cesium europium tribromide (Pnma) was studied in r²SCAN+rVV10 and HSE06, where its low-frequency dielectric constant equals 7.0.
Within r²SCAN+rVV10, CaSn₂F₆ (P-1) is found to have a % change in a per 1% change in cell volume of 0.25, a percentage b-axis strain at 1% volumetric strain of 0.26 and a percent c-axis strain at 1% volumetric strain of 0.46.
Within r²SCAN, ilmenite-type calcium metastannate is found to have a Ca c-axis RMS displacement at 298 K of 0.078 Å, an rms thermal displacement of Ca atoms normal to the c axis at 298 K of 0.078 Å, a Sn c-axis RMS displacement at 298 K of 0.066 Å, an rms thermal displacement of Sn atoms normal to the c axis at 298 K of 0.058 Å, an O c-axis RMS displacement at 298 K of 0.082 Å and an rms thermal displacement of O atoms normal to the c axis at 298 K of 0.079 Å.
Within r²SCAN + spin-orbit coupling, Sc3VO7 (C2221) is found to have an electrical conductivity per relaxation time σ/τ of the undoped material at 900 K of 0.00010 ×10¹⁸ per Ω m s.
Zr₂ON₂ (I4/mmm) (at a temperature of 600 K) was studied in r²SCAN, where its κ_L ∥ a (within one 100 nm grain) equals 7.4 W/m-K, its κ_L along b in a single 100 nm grain equals 7.4 W/m-K and its c-axis lattice thermal conductivity of a single 100 nm grain equals 5.5 W/m-K.
ZnIn2Te3S (P1) (at 600 K) was studied in r²SCAN+rVV10, where its a-axis phonon thermal conductivity κ_ph equals 1.9 W/m-K, its lattice thermal conductivity along the b axis equals 2.0 W/m-K and its LTC along the c-axis equals 2.0 W/m-K.
NaLa(CO3)2 (Pmc21) (at 300 K) was studied in r²SCAN, where its frequency at which the normalised accumulated lattice thermal conductivity for 100 nm crystallites reaches 50% equals 60 1/cm and its frequency at which the normalised accumulated lattice thermal conductivity for 100 nm crystallites reaches 90% equals 179 1/cm.
cesium fluoborate (Pnma) was studied in r²SCAN (remark: without LO-TO splitting), where its highest optical phonon frequency at Γ equals 1150 1/cm.
stannous hydrogen phosphate (P2₁/c) was studied in r²SCAN and r²SCAN+rVV10, where its frequency of the highest polar LO mode equals 2967 1/cm.
Within r²SCAN+rVV10, thiogallate-type cadmium aluminum selenide is found to have a Cd c-axis RMS displacement at 298 K of 0.135 Å, an rms thermal displacement of Cd atoms normal to the c axis at 298 K of 0.119 Å, an Al c-axis RMS displacement at 298 K of 0.101 Å, an rms thermal displacement of Al atoms normal to the c axis at 298 K of 0.105 Å, a Se c-axis RMS displacement at 298 K of 0.107 Å and an rms thermal displacement of Se atoms normal to the c axis at 298 K of 0.106 Å.
Ta2O5 (Pmma) was studied in r²SCAN, where its formation energy relative to the convex hull equals 43 meV atom⁻¹, its E_coh equals 7.35 eV per atom, its crystal density equals 8.43 g/cm^3 and its formation energy with SOC equals -3.043 eV per atom. When Ta2O5 (phase not stated) is measured, the cohesive energy is 7.16 eV per atom (atomization enthalpy at 298 K, from measured heats, thermochemical cycle), the density is 8.311 g/cm³ and the formation enthalpy is -488.8 kcal/mol, or -3.028 eV/atom (298 K, combustion calorimetry).
Within PBEsol on HSE06 bands + spin-orbit coupling, valence-band holes in zinc blende gallium monoarsenide is found to have a highest phonon energy ħω_max of 35 meV.